- orthorhombic CSi [Pnma]: HSE06 calculated band gap 3.31 eV [observed: CSi (α, P63mc): band gap 3.02 eV (indirect)]
- orthorhombic InS: HSE06 calculated band gap 1.80 eV [observed: band gap 2.07 eV (orthorhombic, 4.2 K)]
- orthorhombic CrMnSiV$_2$ [P2$_1$2$_1$2$_1$]: r2SCAN calculated band gap 0.00 eV
- monoclinic B$_3$LuO$_6$ [Cc]: G0W0 with spin-orbit coupling calculated band gap 8.20 eV
- monoclinic InO$_9$V$_3$ [C2/m]: DD-r²SCANH with spin-orbit coupling calculated band gap 4.15 eV
- trigonal HgO$_8$Tc$_2$ [P$\bar{3}$]: DD-r²SCANH with spin-orbit coupling calculated band gap 4.81 eV
- monoclinic GeHgRb$_2$Te$_6$Zn$_2$ [C2/c]: HSE06 calculated band gap 0.97 eV
- 6H-GaN [P63mc]: r2SCAN calculated band gap 2.23 eV [observed: GaN (wurtzite, P63mc): band gap 3.44 eV (300 K)]
- MgNi(BO3)2 [R-3]: r²SCAN+U calculated band gap 1.64 eV
- trigonal As$_2$BaO$_6$ [P$\bar{3}$1m]: HSE06 calculated band gap 5.46 eV
- delafossite LuAgO2 [R-3m]: HSE06 calculated band gap 3.50 eV
- rhombohedral Mo$_2$O$_9$Pb$_3$ [R$\bar{3}$m]: r²SCANh calculated band gap 2.96 eV
- cubic AuCl$_6$CsGe$_2$ [Pa$\bar{3}$], start: r²SCAN: GW (G₀W₀@r²SCAN) calculated band gap 5.38 eV
- Li2CuAgH4 [I-42m]: HSE06 calculated band gap 1.63 eV
- tetragonal Ba$_2$NiO$_5$Ti [P4/mmm]: HSE06 calculated band gap 3.19 eV
- ThHf3Zr4TeS23 [Pm], start: r²SCAN: GW (G₀W₀@r²SCAN) calculated band gap 1.25 eV
- monoclinic Ir$_2$P$_{10}$Pt$_3$ [Pc]: HSE06 calculated band gap 1.21 eV
- orthorhombic Au$_3$NbTe$_4$ [Fmm2]: HSE06 calculated band gap 0.79 eV
- hexagonal B$_3$BiC$_3$PdSc$_2$ [P$\bar{6}$]: HSE06 (remark: without spin-orbit coupling) calculated band gap 0.25 eV
- rhombohedral F$_6$Hg$_6$O$_6$Te [R$\bar{3}$]: r2SCAN calculated band gap 0.00 eV
- monoclinic Ba$_{16}$GeO$_{17}$ [P2$_1$/m]: DD-r²SCANH with spin-orbit coupling calculated band gap 2.38 eV
- orthorhombic Al$_2$O$_6$Sr$_3$ [P2$_1$2$_1$2]: HSE06 calculated band gap 5.32 eV [observed: Al2O6Sr3 (Pa-3): band gap 6.3 eV]
- orthorhombic Ca$_2$O$_7$SnTe [Imma]: G0W0 with spin-orbit coupling calculated band gap 4.83 eV
- tetragonal Ba$_4$FN$_8$RbZr$_4$ [P4/nmm]: HSE06 calculated band gap 0.48 eV
- tetragonal O$_6$Pt$_2$Ti [P4$_2$/mnm]: HSE06 calculated band gap 2.06 eV
- HgGa4P4Se [R3m]: HSE06 calculated band gap 1.63 eV
- orthorhombic Be$_7$N$_6$Si [C222]: DD-RSH-CAM calculated band gap 5.31 eV
- trigonal As$_6$Bi$_3$CsGe$_2$O$_{24}$ [P$\bar{3}$]: r2SCAN calculated band gap 3.29 eV
- orthorhombic CuFeSSe [Pmm2]: r2SCAN calculated band gap 0.33 eV
- rhombohedral Bi$_3$InPb$_3$Te$_8$ [R$\bar{3}$m]: r²SCAN+rVV10 calculated band gap 0.00 eV
- YTiRuO6 [P21/m]: HSE06 calculated band gap 2.04 eV
- monoclinic BCdCuS$_3$ [Cc]: DD-RSH-CAM with spin-orbit coupling calculated band gap 3.29 eV